According to RPBE on r²SCAN+rVV10 geometries, one Mn atom on free-standing monolayer 1T-PtS2 with two S vacancies, one in each face and as close as they can be (remark: the same calculation in r2SCAN+rVV10 missed its lab check; the empty opening is metastable; a lower state that displaces an atom of the sheet isn't counted) has a binding strength at the deepest site, measured from the isolated atom (positive if bound) of 3.16 eV and a ΔE_min (ref. adatom on pristine sheet) of -0.89 eV.
According to transition-state theory on rev-vdW-DF2//r²SCAN+rVV10, the reaction [CO2]H* + RuO4 → [CO2]ORuO2(OH)* at a full inhibitor layer of HCOOH (bound by HCOOH + OH* → CHO2* + H2O; 4.1 per nm²), less one molecule per cell, on amorphous SiO2 with 4.1 OH/nm² (1.45 nm² cell, gas at 10 Pa) (remark: not checked against measurements; one patch of a glass that a learned potential made; the reference layer relaxed to a lower form; the slab has a lower form; with estimated vibrations) has a log10(net TOF / s⁻¹) at 150 °C, without competing reactions of -2.6, a log10(net TOF / s⁻¹) at 250 °C, without competing reactions of -2.0 and a log10(net TOF / s⁻¹) at 350 °C, without competing reactions of -2.0.
At the B2GP-PLYP-D3(BJ)//ωB97X-D3(BJ) level, the gas-phase ion-pair formation e⁻ + B(OEt)2 → B(OEt)⁻ (as loosely held pieces) + OEt⁺ (rearranged) + e⁻ (remark: not checked against measurements) shows a thermodynamic threshold (T = 0 K) of 9.05 eV.
At the optB88-vdW//rev-vdW-DF2 level, Ru(acac)3 adsorbed on Al-terminated RuAl(100) (acac: acetylacetonate) (remark: the same calculation in rev-vdW-DF2 missed its lab check on binding energies) shows a free energy of adsorption with harmonic vibrational contributions at 200 °C and 10 Pa of -2.13 eV, a free energy of adsorption with harmonic vibrational contributions at 300 °C and 10 Pa of -1.77 eV and a free energy of adsorption with harmonic vibrational contributions at 400 °C and 10 Pa of -1.40 eV.
At the LDA level, w-GaN:Er with Er at 16.7% of cation sites (stress-free, one quasi-random Ga40Er8N48 cell, uniform polarization reversal through the layered hexagonal structure) (remark: not checked against measurements) shows a barrier height for polarization switching of 345.0 meV per formula unit, an energy offset of the reversed-polarization state from the starting state, without dopant migration of 2.4 meV per formula unit and a Psp (half the switching charge along c) of 123.9 μC/cm2.
According to rev-vdW-DF2, Ir(Me-amd)(CO)2 adsorbed on Ir(111) (Me-amd: N,N'-dimethylacetamidinate) has a ΔE_ZPE upon adsorption of -0.02 eV, a total net Bader charge summed over the adsorbate atoms of 0.00 e, an adsorption-induced work function change at a coverage of one adsorbate per 1.61 nm² of -1.04 eV and a highest harmonic vibrational frequency of the adsorbate of 3063 1/cm.
According to PBE0-D3(BJ)/SMD//B3LYP-D4, the aqueous oxidation of the Si-Si bond of SiH2(OH)-SiH2PH2 (a cluster model of phosphorus-doped silicon) by H2O2 (3 further explicit waters, etchant at 1 mol/L, an alternative to the lowest path found, multistep oxidation) (remark: this method missed its lab check) has a Gibbs free energy barrier at 25 °C (largest rise from the reactants or any preceding minimum) of 88.5 kJ mol⁻¹.
According to HSE06, interstitial F in non-crystalline In-Zn oxide of metal ratio In:Zn = 1:2 (at a site where it rests at charge -1 as a fluoride ion, with F bonded to Zn at 1.98 Å, Zn at 2.03 Å, In at 2.22 Å, Fermi level at the conduction band minimum, against ½F2) (remark: a learned potential made the glass; not checked against measurements; one site in one model) has a formation energy of the defect in the -1 charge state of -2.87 eV.